Within r2SCAN+rVV10, the etch step (*O)2SiF2 + MeOH(g) → (*O)SiF2(OCH3) + *OH (MeOH breaking the Si-O back bond; once the site has reacted with 1 HF) on single-silanol-terminated (101) surface of α-cristobalite SiO2 with a hydroxyl density of 4.9 nm⁻² (1.63 nm² cell) (remark: not checked against measurements) is found to have a pre-reaction adsorption energy (negative = favorable) of -0.81 eV, a product energy relative to the separated reactants of -0.12 eV and a reaction energy ΔE at the best site identified (product minus isolated reactants) of -0.28 eV.
An ordered monolayer of the alkyne C6H10 (Si-H* + R-C≡CH → Si-CH=CHR*, R = butyl) on Si(111), with one H on each top Si atom was studied in optB88-vdW on rev-vdW-DF2 geometries (remark: this kind of calculation missed its lab check), where its most stable coverage by energy per molecule (among 3.13, 3.91 and 5.21) equals 3.91 molecules/nm².
Within r2SCAN on HSE06 geometries, a pair made of a vacancy on the Zn sublattice and a vacancy on the Zn sublattice in IGZO (space group P2/m) (Ga and Zn ordered in rows, charge -1, spin 1/2, about C1 symmetry, nucleus: In with 6 O at 2.08 to 2.27 Å, 4.67 Å from the atom with the most spin) (remark: the isotropic part lacks core polarization) is found to have an indium-115 isotropic HFC constant of -0.40 MHz and an axial component of the ¹¹⁵In hyperfine tensor, (A∥ − a_iso)/2 of 0.78 MHz.
the aqueous equilibrium [Cu(H2O)6]²⁺ + C2O4²⁻ ⇌ [Cu(C2O4)(H2O)4] + 2 H2O (ligand, in any protonation state: oxalate) was studied in r2SCAN-D4/SMD//B3LYP-D4 with 12 explicit outer waters (remark: the same calculation in ωB97M-V/SMD missed its lab check; the method's mean absolute error on like measurements is 1.9 log units), where its binding constant expressed as log10 K at 25 °C equals 11.5.
Within PW6B95-D3(BJ)//ωB97X-D3(BJ), the gas-phase abstraction Ir(MeCp)(cod) + CH3 → Ir(cyclo[CH2CH2CHCHCH2CHCHCH])(MeCp) + CH4 (cod: 1,5-cyclooctadiene) (remark: the same calculation in ωB97M-V missed its lab check on transition metals' reaction enthalpies) is found to have a Δ_rH(298 K) of -64.1 kJ mol⁻¹.
An Al atom (bonded to 5 O at 1.78 to 1.98 Å; 6.2 Å into the amorphous Al2O3 from the interface) in a stack of In-terminated InAs(001)/Al2O3 heterostructure was studied in r2SCAN ΔSCF on HSE06 geometries (remark: atoms' shifts narrowly missed their lab check; one small model of the interface; the frozen core made Al's shifts 12% off in test molecules), where its Al 2p CLS vs. mean BE inside a-Al2O3 equals -0.35 eV.
Within transition-state theory on HSE06-D3(BJ)//r2SCAN+rVV10, the reaction Mo(CO)6 → Mo(CO)5* + CO at a full inhibitor layer of bis(dimethylamino)dimethylsilane (bound by SiMe2(NMe2)2 + H* → SiC4H12N* + C2H7N; 1.8 per nm²) on amorphous Al2O3 with 7.2 OH per nm² (1.11 nm² cell, gas at 10 Pa) (remark: not checked against measurements; one patch of a glass that a learned potential made; the slab has a lower form; with estimated vibrations) is found to have an Arrhenius activation energy of the reaction from the adsorbed state at 250 °C of 1.55 eV, a log10 of the rate constant from the adsorbed state in s⁻¹ at 250 °C of -3.3, a lg(k_rev/s⁻¹), T = 250 °C of 6.4 and a log10 of the reaction probability at 250 °C of -15.2.
O vacancy in the vicinity of the a-InGaZnO4/a-HfO2 interface (6.3 Å into the amorphous InGaZnO4 from interface 1, total charge +1, reaction: H in the O vacancy → the vacancy + H on a nearby anion) was studied in HSE (remark: one path at one site in one model; not checked against measurements), where its E_a (forward) equals 1.34 eV, its energy of the transition state relative to the final state equals 1.81 eV and its reaction energy, ΔE equals -0.47 eV.
The reaction Hf-O + H2 → Hf-H + H-O of one molecule with one Hf-O bond in non-crystalline HfO2 (at one 2.2 Å bond picked as typical, with the attacked Hf bonded to 8 O, and the leaving O to 3 Hf at angles of 103° and 144° to the bond) was studied in transition-state theory on r2SCAN+rVV10 (remark: not checked against measurements; a learned potential made the glass; other bonds change too; the search is unsure in glasses with a metal; includes the molecule's move from another atom, where it may react more easily; rough, as the saddle's unstable mode wasn't resolved; the attacked bond doesn't fully break; a higher saddle may lie on the way; no tunnelling or back reaction), where its intrinsic rate constant at 400 °C with the molecule in place at the bond (log10 of the value in s⁻¹) equals -5.1 and its intrinsic rate constant at 900 °C with the molecule in place at the bond (log10 of the value in s⁻¹) equals 2.0.
the reaction Sc(Me-amd)Cp2(g) + 3 Al(C2H5)3(g) → Al3Sc(s) + 12/5 CpH(g) + 9 C2H4(g) + 2 HCN(g) + 29/5 H2(g) (Me-amd: N,N'-dimethylacetamidinate) was studied in optB88-vdW//rev-vdW-DF2 (remark: this method missed its lab check, putting depositions too far uphill), where its ΔE_elec of reaction equals 14.67 eV, its free energy change of the reaction at 200 °C, 1 bar of each gas equals 3.25 eV, its free energy change of the reaction at 300 °C, 1 bar of each gas equals 1.26 eV and its free energy change of the reaction at 400 °C, 1 bar of each gas equals -0.72 eV.
a regular In-O bond near the interface of amorphous Al2O3 on amorphous InGaZnO4 (3.3 Å into the amorphous InGaZnO4 from interface 2, total charge 0, reaction: In-O + H2 → In-H + H-O) was studied in r2SCAN + harmonic transition-state theory (remark: one path at one site in one model; may include a change elsewhere in the stack; only H's modes are counted, with one too many at the saddle; no tunnelling; not checked against measurements), where its k_f,H/k_f,D at 125 °C equals 1.1 and its k_f,H/k_f,D at 400 °C equals 1.2.
the gas-phase dissociation CoCp(CO)(PH3)⁺ → Co(CO)(PH3) + Cp⁺ was studied in ωB97M-V//ωB97X-D3(BJ) (remark: not checked against measurements; the double hybrid and the other functionals disagree), where its dissociation energy at 0 K equals 5.42 eV.
Within a mean-field microkinetic model on r2SCAN+rVV10//rev-vdW-DF2 (worse than guessing on published processes), the thermal ALD cycle MoCl4 / purge / Al(CH3)3 / purge for Mo on Mo(110) (doses: 10 Pa for 2 s then 100 Pa for 10 s, with 5 s purges) (remark: this model missed its lab check; saturation is unsure, as dense layers rebuild the surface; no growth of Mo, with solid C favoured; that may be false, as this functional puts deposition too far uphill) is found to have a net number of Mo atoms deposited per unit area per cycle at 100 °C of 0.00 atoms/nm², a net number of Mo atoms deposited per unit area per cycle at 200 °C of 0.00 atoms/nm², a net number of Mo atoms deposited per unit area per cycle at 300 °C of 0.00 atoms/nm² and a net number of Mo atoms deposited per unit area per cycle at 400 °C of 0.00 atoms/nm².
a-SiOₓ with x = 1.75 and one extra Al atom (charge +2, mean over cells' lowest sites) was studied in r²SCAN (remark: this method missed its lab check; the glass is a bond-switching model), where its distance from Al to its nearest neighbor equals 1.89 Å.
TiCl4 adsorbed on a full inhibitor layer of acetylacetone (enol) (bound by Hacac → C5H7O2* + ½ H2; 2.5 per nm²), less one molecule per cell, on Ru (0001), bare (1.57 nm² cell) was studied in optB88-vdW//r2SCAN+rVV10 (remark: not checked against measurements), where its molecular ΔE_ads (negative for binding) equals -1.31 eV.
A C dopant on an O site in magnesium oxide (charge +1, spin 3/2, about Oh symmetry, nucleus: O with 6 Mg at 2.10 to 2.13 Å, 2.96 Å from the atom with the most spin, mean of 12 alike) was studied in HSE, where its spin-up minus spin-down p occupation in the atom's PAW sphere equals 0.035 electrons.
the reaction [As(OH)3] + H4SiO4 ⇌ [As(H3SiO4)(OH)2] + H2O in aqueous solution (ligand, in any protonation state: silicate) was studied in DLPNO-CCSD(T)/CBS//B3LYP-D4 plus ωB97M-V/SMD solvation with no outer waters (remark: not checked against measurements, and ωB97M-V/SMD's mean absolute error on binding constants is 8.1 log units), where its log_10 K (25 °C) equals -0.9.
Within r²SCAN, an O atom (bonded to 4 In; 3.04 Å from the defect) at an O vacancy holding one H (charge +1; as H on metal; the missing O was bonded to 4 In; nearest metals In at 2.1 Å, In at 2.2 Å, In at 2.6 Å, In at 3.0 Å and In at 3.5 Å) in amorphous In-Zn oxide (In:Zn = 2:1) (remark: such values missed their lab check; a learned potential made the glass) is found to have a nuclear quadrupole coupling constant C_Q of ¹⁷O of -2.22 MHz and an electric-field-gradient (EFG) asymmetry η of 0.75.
Within rev-vdW-DF2, the reaction Ni(acac)2* → Ni(acac)* + acac* on Si-terminated NiSi2(111) (acac: acetylacetonate) (remark: this method puts whole depositions too far uphill) is found to have a reaction energy with each species adsorbed separately of -1.74 eV.
ruthenium antimonide (RuSb) (space group Pnma) (r2SCAN structure, axes b < a < c) was studied in r2SCAN+SOC + Boltzmann transport with a constant mean free path (remark: not checked against measurements), where its orbital magnetoresistance with the field perpendicular to the current (three-axis average, field × mean free path = 100 T nm) equals 1.7 %, its orbital magnetoresistance with the field perpendicular to the current (three-axis average, field × mean free path = 1000 T nm) equals 42 %, its orbital contribution to the longitudinal magnetoresistance at Bλ = 100 T nm, averaged over x, y and z equals 0.46 % and its orbital contribution to the longitudinal magnetoresistance at Bλ = 1000 T nm, averaged over x, y and z equals 12 %.
Within optB88-vdW//rev-vdW-DF2, CN* dissociation to C* and N* on the Rh(111) surface in the presence of preadsorbed nitrogen (6.0 atoms/nm²) (1.01 nm² cell) (remark: the same calculation in rev-vdW-DF2 missed its lab check on clean surfaces' barriers; the layer has a lower arrangement that the search missed) is found to have an E_a from the adsorbed reactant of 2.37 eV and an E_TS(covered) − E_TS(clean), both relative to the gas phase of 1.31 eV.
Within r2SCAN+rVV10, antipolar orthorhombic (Pbca) Hf0.5Zr0.5O2 (stress-free, one quasi-random Hf16Zr16O64 cell) is found to have a shortest pseudocubic lattice parameter of 5.012 Å, an intermediate edge length of the pseudocubic cell of 5.065 Å and a pseudocubic long-axis length of 5.239 Å.
O vacancy in the vicinity of the a-InGaZnO4/a-SiO2 interface (6.4 Å into the amorphous InGaZnO4 from interface 1) was studied in TASK (remark: one site in one model; a metastable level in HSE06; the same calculation in HSE06 missed its lab check), where its thermodynamic transition level ε(+1/0) relative to the valence band maximum of amorphous InGaZnO4 equals 1.37 eV.
Within PBE0-D3(BJ)/SMD//B3LYP-D4 with no outer waters, the aqueous conversion of [Ta(NH2O)(OH)4(H2O)] (distorted pentagonal bipyramidal, singlet, ligand bound by 1 O on N and 1 amine N) to [Ta(NH2OH)(OH)5] (octahedral, singlet, ligand bound by 1 amine N, protonated at O on N) (balanced by liquid water; ligand, in any protonation state: hydroxylamine) (remark: not checked against measurements) is found to have a ΔG° at 25 °C of 13.9 kJ mol⁻¹.